crystal	symmetry	system	theory	remark	formation energy at the VBM for charge state +2 [eV]	formation energy at the VBM for charge state +1 [eV]	defect formation energy E^f for a mid-gap Fermi level [eV]
3C-SiC	F-43m	Ta on C's site, in the growth that favours it most, with chemical potentials relative to the elements of -0.98 eV for Ta and -0.39 eV for C	r²SCAN with HSE06 band edges	not converged with the cell's size; not checked against measurements	6.66	7.57	8.68